DFT results

compound  symmetry  theory  result
BaO6Si2Sn  Cmcm  DFT-r2SCAN  mean phonon frequency (Ba) 100 cm-1; mean phonon frequency (Sn) 136 cm-1; mean phonon frequency (Si) 595 cm-1; mean phonon frequency (O) 477 cm-1
ZnFeCrO4  Imma  r2SCAN+U  mean phonon frequency (Zn) 187 cm-1; mean phonon frequency (Fe) 248 cm-1; mean phonon frequency (Cr) 317 cm-1; mean phonon frequency (O) 468 cm-1